First-principles data

With r²SCAN, we obtain for a Co substitutional on Zn in IGZO (ZnInGaO4) (R3m) (ordered model, charge +1, 4 unpaired electrons) a Co self-force constant along the softest principal axis of 12.9 eV/Å², an intermediate principal on-site spring constant k_mid of cobalt of 12.9 eV/Å² and a Co self-force constant along the stiffest principal axis of 21.1 eV/Å².
Calculations on interstitial Co in zinc-blende BP (F-43m) (charge +1, 2 unpaired electrons) with HSE06 (remark: from a small supercell, whose images affect the defect strongly) yield an isotropic on-site force constant of Co of 13.8 eV/Å².